* Li4MnV3O8 in C2/m, monoclinic: r2SCAN+U valence-band hole effective mass at an angle of 26° to the reciprocal axis a* 1.8 m_0, effective mass of holes in the b direction 5.8 m_0, hole effective mass at 11° from [10−1] 18 m_0
* BaCoTaO5 in C2/c, monoclinic: r2SCAN+U valence-band hole effective mass at an angle of 9° to the reciprocal axis a* 2.0 m_0, hole mass 9° off the c-axis 12 m_0, effective mass of holes in the b direction 16 m_0
* SrV10O15 in Cmce, orthorhombic: r2SCAN+U mh* (∥ c) 21 m_0
* Gd2Ge2O7 in P1, triclinic: r²SCAN hole mass 13° off the c-axis 4.3 m_0, hole effective mass mh* at 9° from the b* axis 8.3 m_0, effective hole mass along a direction 10° from the a axis 19 m_0
* Na2Y3(TeO3)4Cl3 in C2/c, monoclinic: r²SCAN effective mass of holes in the b direction 1.8 m_0, effective hole mass along a direction 12° from the a axis 3.7 m_0, mh* (12° from c*) 17 m_0
* Na3PbIn3Br8 in R-3m: r2SCAN+rVV10 mh* (ab plane) 3.5 m_0, mh* (∥ c) 0.42 m_0
* GeAsP in P1, triclinic: r2SCAN+rVV10 mh* (17° from c*) 0.17 m_0, hole effective mass at 25° from [110] 1.2 m_0, hole effective mass at 21° from [1−10] 3.4 m_0
* PbYIO6 in P-31c, trigonal: r²SCAN mh* (ab plane) 0.79 m_0, mh* (∥ c) 0.60 m_0
* KAc2TaO6 in C2/m: r²SCAN effective mass of holes in the b direction 2.5 m_0, hole effective mass along the a axis 5.5 m_0, mh* (⊥ ab plane) 36 m_0
* α-Li5GaO4: r²SCAN mh* (∥ c) 4.2 m_0, hole effective mass along the a axis 4.3 m_0, effective mass of holes in the b direction 4.5 m_0
* K2Na4Be2O5 in P42/mnm, tetragonal: r²SCAN mh* (ab plane) 6.6 m_0, mh* (∥ c) 33 m_0
* CsAg7S4 in P4/n, tetragonal: r²SCAN mh* (ab plane) 9.3 m_0, mh* (∥ c) 0.35 m_0
* KCoRhF6 in P312: r2SCAN+U mh* (ab plane) 29 m_0
* Zn3Al4Cr2O12 in C2/m, monoclinic: r2SCAN+U effective mass of holes in the b direction 2.9 m_0, hole effective mass at 21° from [101] 19 m_0
* C15H17N3O2S in P-1, triclinic: r2SCAN+rVV10 hole effective mass at 11° from [11−1] 5.9 m_0, hole effective mass at 13° from [1−1−1] 22 m_0
* CsNaO in P4/nmm, tetragonal: r2SCAN+rVV10 mh* (ab plane) 3.1 m_0, mh* (∥ c) 31 m_0
* ordered Li2Se0.5S0.5 in P4/mmm, tetragonal: r²SCAN mh* (ab plane) 0.98 m_0, mh* (∥ c) 1.2 m_0
* HoTaO4 in C2/c, monoclinic: r²SCAN mh* (14° from c*) 1.2 m_0, effective hole mass along a direction 14° from the a axis 3.1 m_0, effective mass of holes in the b direction 6.5 m_0
* RhGeTe in P21, monoclinic: r²SCAN mh* normal to the bc plane 0.29 m_0, mh* (∥ c) 0.83 m_0, effective mass of holes in the b direction 1.0 m_0
* NaClO4 in Pnma: r²SCAN effective mass of holes in the b direction 3.4 m_0, hole effective mass along the a axis 14 m_0, mh* (∥ c) 19 m_0
* MgTiO3 in P-1: r²SCAN mh* (10° from b) 2.1 m_0, hole effective mass at 14° from [10−1] 3.4 m_0, hole effective mass at 14° from [1−11] 7.4 m_0
* C14H24LiP in P-1, triclinic: r2SCAN+rVV10 valence-band hole effective mass at an angle of 27° to the reciprocal axis a* 8.5 m_0, hole mass 20° off the c-axis 24 m_0
* Hg2Cr2O8·H2O in C2/c, monoclinic: r2SCAN+rVV10 effective mass of holes in the b direction 3.4 m_0, hole effective mass at 8° from [10−1] 4.5 m_0, hole effective mass at 2° from [101] 9.2 m_0
* Eu2GeS4 in P21/m, monoclinic: r²SCAN effective mass of holes in the b direction 44 m_0
* C7H5AgN2 in P21/c, monoclinic: r2SCAN+rVV10 mh* normal to the bc plane 1.1 m_0, effective mass of holes in the b direction 1.8 m_0, mh* (∥ c) 6.8 m_0
* C12H17NO2S4 in P-1, triclinic: r2SCAN+rVV10 effective mass of holes in the [110] direction 4.0 m_0, hole effective mass at 11° from [1−10] 8.1 m_0, mh* (⊥ ab plane) 43 m_0
* NaAlH4 in I41/a, tetragonal: r²SCAN mh* (ab plane) 2.6 m_0, mh* (∥ c) 4.8 m_0
* Mn2(CO3)3 in P-1: r2SCAN+U hole effective mass at 9° from [1−10] 2.8 m_0, hole effective mass at 18° from [101] 10 m_0, hole effective mass at 18° from [11−1] 24 m_0
* Cs2PdBr2Cl2 in Cmmm, orthorhombic: r2SCAN+rVV10 mh* (∥ c) 3.7 m_0, hole effective mass along the a axis 18 m_0, effective mass of holes in the b direction 18 m_0
* Ba2SiS4 in Ama2, orthorhombic: r2SCAN+rVV10 mh* (∥ c) 1.5 m_0, effective mass of holes in the b direction 1.8 m_0, hole effective mass along the a axis 2.2 m_0
* C10H6B2N4F4 in C2/m: r2SCAN+rVV10 effective hole mass along a direction 17° from the a axis 1.1 m_0, mh* (17° from c*) 14 m_0
* KYbO2 in P63/mmc, hexagonal: r²SCAN mh* (ab plane) 1.9 m_0